Computed values

crystal; space group; system; theory; remark; result; measured
w-BN; -; -; GFN1-xTB (tight binding); -; relative total energy (P63/mmc phase taken as zero) -92.27 meV atom⁻¹; -
SrZrO3 (strontium zirconium oxide); No. 221; constrained to the SrTiO3 lattice; DFT (PBEsol); -; average electron effective mass 0.42 mₑ; -
Li2BiNbO6 (lithium bismuth niobium oxide); No. 225; -; revTPSS; -; computed E_g (direct) 0.957 eV; -
Ba2TiPbO6; Amm2; -3% uniaxial strain along [100]; DFT (PBEsol); -; V/N 14.3 Å³ per atom; -
TlLiOS; P4/nmm; -; vdW-DF-cx; -; V/N 16.4 Å³ per atom; -
NaCl-type BaS; -; -; DFT (PBEsol); -; direction-averaged optical dielectric constant 5.064; electronic permittivity = 4.64 (rock-salt)
IrPdNi2Si4 (iridium palladium nickel silicide); No. 6; -; PET-OMat-S (machine-learned potential); without LO-TO splitting; maximum zone-center phonon frequency (no LO-TO splitting) 399 1/cm; -
Ce3Ga intermetallic; No. 221; -; MACE-MPA-0 (machine-learned potential); -; V/N 25.4 Å³ per atom; -